| crystal | space group | case | method | isotropic ¹¹B hyperfine coupling constant [MHz] | ¹¹B anisotropic hyperfine constant b (A∥ = a + 2b) [MHz] | e²qQ/h for ¹¹B [MHz] | Voronoi spin population of the atom [electrons] |
|---|---|---|---|---|---|---|---|
| BN | F-43m | interstitial H, charge 0, spin 1/2, about C3v symmetry, nucleus: B with 4 N at 1.54 to 1.57 Å, 2.23 Å from the atom with the most spin, mean of 3 alike | DD-PBE0 on HSE06 geometries | 14.6 | -1.00 | -0.20 | 0.022 |